DFT results

Compound & Case & Method & Remark & Result \\
\hline
clean Al(111) surface & C atom (in C11H10Co2O5; bonded to H, C and 2 Co) of the adsorbed product of the step CCTBA → CO* + C11H10Co2O5* (CCTBA dissociates at its Co-C bond), adsorption density 0.91 nm⁻² & PBEsol ΔSCF on r²SCAN+rVV10 geometries & not checked against measurements; the product may have lower forms; a charge-transfer final state, so the main line may lie higher & core-level C 1s binding-energy shift (relative to C bonded to H, C and 2 Co in gaseous CCTBA, after adding the adsorbate-free surface's work function) -1.88 eV \\
the aqueous cleavage of the Si-N bond of Si(NH2)2(OH)-N(SiH3)2 (a cluster model of silicon nitride) by HF2⁻ with NH4⁺ & 3 further explicit waters, etchant at 1 mol/L, its parts already together, associative path & ωB97M-V/SMD//B3LYP-D4 & this method missed its lab check & electronic energy of the pre-reaction complex with respect to the separated reactants -63.4 kJ/mol; ΔE‡_el (separated reactants → TS1, Si-F bond formation) -39.4 kJ/mol; electronic energy of adduct IM1 with respect to the separated reactants -108.3 kJ/mol; second-step (2 H transfers) transition-state electronic energy relative to the reactants at infinite separation -52.0 kJ/mol; electronic energy of the second intermediate (adduct) relative to the isolated reactants -93.5 kJ/mol; ΔE‡_elec (separated reactants → TS3, Si–F bond formation) -59.6 kJ/mol \\
(101) surface of α-cristobalite SiO$_2$ with 4.9 Q³ silanols per nm² & reaction Si-O-H* + AlMe3 → Si-O-AlMe2* + CH4 (next cycle's ligand exchange; following O-H* + SiCl4 → O-SiCl3* + HCl and then O-SiCl3* + H2O → O-SiCl2(OH)* + HCl and then O-SiCl2(OH)* + H2O → O-SiCl(OH)2* + HCl and then O-SiCl(OH)2* + H2O → O-Si(OH)3* + HCl; the grafted Si is bonded to one O of the surface), in-plane supercell area of 1.63 nm² & r²SCAN+rVV10 & - & ZPVE correction to ΔE‡ referenced to the adsorbed reactants -0.09 eV; ZPE correction to the TS energy (relative to separated reactants) -0.03 eV; change in zero-point energy upon adsorption, before any reaction 0.07 eV; vibrational zero-point energy of the separated products relative to the separated reactants 0.06 eV \\
cation–anion codoped Pca2₁ HfO$_2$ (Sc on 6.25% of cation sites, H on 3.12% of anion sites) & zero stress, single Hf$_{30}$Sc$_2$O$_{62}$H$_2$ SQS, homogeneous polarization switching via the tetragonal phase & HSE06 on r²SCAN+rVV10 geometries & - & theoretical energy gap (at the transition state) 6.01 eV \\
GaAs(110), with one OH on each top Ga and one H on each top As & F atom (in F5W; bonded to W; F-W 1.85 Å; one of 4 alike) of the adsorbed product of the step O-H* + WF6 → O-WF5* + HF, coverage 0.74 per nm² & r²SCAN ΔSCF on r²SCAN+rVV10 geometries & not checked against measurements; the surface is metastable, as it has a lower form; the product may have lower forms; less sure, as electrons probably drifted into a level that the hole pulls down & F 1s binding energy shift relative to F bonded to W in gas-phase WF$_6$ -2.97 eV; final-state term of ΔBE(F 1s) vs. gas-phase WF$_6$ (reference F bonded to W) -1.56 eV \\
m-HfO$_2$(001)/a-SiO$_2$ heterostructure & O atom (bonded to 4 Hf at 2.07 to 2.35 Å; 2.6 Å from the defect's centre; 2.4 Å into the monoclinic HfO2 from the interface) at an O vacancy (charge +2; 3.5 Å into the monoclinic HfO2 from the interface) in a stack & PBEsol ΔSCF on HSE06 geometries & atoms' shifts narrowly missed their lab check; one small model of the interface; atoms move off their sites; the defect has rebonded away from its first site & O 1s core-level shift relative to the same atom in the defect-free structure 0.64 eV; initial-state part of the defect-induced O 1s BE shift (same atom, with vs. without the defect) 0.67 eV; final-state relaxation contribution to the O 1s BE shift vs. the same atom with no defect -0.03 eV \\
rearranged bare β-Si$_3$N$_4$(0001) after chlorine adsorption to a coverage of 2.7 nm⁻² & reaction HCl(g) → Cl(surface) + 1/2 H2(g), surface area of 1.50 nm² per cell & HSE06//r²SCAN+rVV10 & not checked against measurements; a rebuilt layer, which a real surface needn't reach; its edge-sharing tetrahedra may be unusually reactive & mean energy change of the reaction on going from zero to this coverage -1.07 eV \\
corundum (aluminium oxide) & complex formed by a C-on-O substitution and interstitial Cu, defect charge 0, electron spin 1/2, point symmetry ~C1 & DD-PBE0 on HSE06 geometries & - & net spin magnetization summed over all Al sites 0.05 electrons; net spin magnetization summed over all C sites 0.32 electrons; net spin magnetization summed over all Cu sites 0.43 electrons; net spin magnetization summed over all O sites 0.20 electrons \\
out-diffusion of S at the tetragonal MoSi$_2$(112) surface with Si termination & 1.2 S nm⁻², initial state: lowest-energy site 2.15–4.3 Å deep, final state: lowest-energy site ≤ 2.15 Å deep & RPBE on rescaled rev-vdW-DF2 geometries & not checked against measurements; metastable, as a structure with a displaced host atom lies over 1 eV lower; the saddle leads to a state with a displaced host atom; not the effective barrier, as the route passes a lower minimum that would trap the atom & energy of the saddle point relative to the starting site, without zero-point energy 0.93 eV \\
a-InGaZnO (In:Ga:Zn = 1:1:4) & H atom (neighbours Zn at 1.67 Å (which has 4 O), Zn at 1.79 Å (4 O), Zn at 2.04 Å (4 O); nearest O at 2.36 and 2.39 Å) at an O vacancy with one H 4.2 Å away (charge -1; as H on metal; the missing O was bonded to 1 In and 3 Zn; the metals nearest to the vacant site are Ga at 1.5 Å, In at 1.8 Å, Zn at 2.5 Å, Zn at 2.6 Å and Zn at 3.3 Å) & DFT-r2SCAN & such values missed their lab check, which had only other elements; a learned potential made the glass; metals trap two of the electrons, and in HSE06 such forms are almost never as stable as charge +1 & ²H quadrupolar coupling constant (C_Q) 0.052 MHz; electric-field-gradient (EFG) asymmetry η 0.34 \\
orthorhombic tritantalum pentanitride & Re-on-Ta substitution, 8f Wyckoff site, 6 N neighbours, mean distance 2.09 Å & r²SCAN with HSE06 band edges & such peaks were too low in GaN & emission maximum assuming radiative hole capture by a center of charge +1 0.89 eV \\
Ta(110) with a terrace Br density of 0.8 per nm² & etch step *TaBr + *Br → TaBr2(g) (the Ta is an adatom, and takes Br from the terrace), surface area of 1.23 nm² per cell & transition-state theory on rev-vdW-DF2//r²SCAN+rVV10 & not checked against measurements; its electronic state is in doubt; the products lie above the transition state & log10 k for crossing the barrier at 25 °C (k in s⁻¹) 3.2; log10 k for crossing the barrier at 250 °C (k in s⁻¹) 7.2; log10 k for crossing the barrier at 600 °C (k in s⁻¹) 9.3 \\